At the DFT-LDA level, orthorhombic SnSiO₄ in C222₁ shows a hole mass (harmonic mean over directions) of 3.345 m_e. At the DFT (r2SCAN) level, the (100) surface of ZrO2 in C2/m (12.6 Å film) shows a surface energy of 1.0 J/m². In experiments on ZrO2 (monoclinic, P21/c), the mean surface energy is 2.9 J/m² (surface enthalpy, hydrated surface, averaged over facets, calorimetry on nanoparticles).